Computed values

compound	symmetry	system	method	remark	result
interstitial O near the interface of amorphous ZrO2 on amorphous Al2O3	-	4.3 Å into the amorphous ZrO2 from interface 1, bonded to 1 O + 2 Zr at charge +2, bonded to 3 Zr at charge -2	TASK	one site in one model; one charge is only metastable; the glass itself may hold the carrier; its depth differs with its charge; the same calculation in HSE06 missed its lab check	E(+1/0) − E_V, with E_V of amorphous ZrO2 -0.04 eV
(101) face of low cristobalite (SiO2) bearing 4.9 Cl atoms per nm²	-	etch step (*O)3SiCl + HF(g) + H2O(g) → (*O)2SiClF + *OH + H2O(g) (HF breaking the Si-O back bond, with H2O as the proton's relay), 1.63 nm² cell	r2SCAN+rVV10	this method missed its lab check on barriers; a better way to the gas may need less	overall energy barrier (largest increase from any state to a subsequent one, including desorption) 1.37 eV
CTa2	P-3m1	vanadium in an interstitial position	PBEsol on r2SCAN geometries	not checked against measurements	E_sol(V) vs. bulk V 5.43 eV
a single Mo adatom on Ta(110) with Si in a quarter of its top layer	-	-	r2SCAN+rVV10	not checked against measurements; a lower route may have been missed; the adatom is metastable, as it's lower once it enters or rearranges the surface; it may sink or react before it hops; the added element's arrangement is assumed	energy barrier for the exchange mechanism with a surface atom 0.905 eV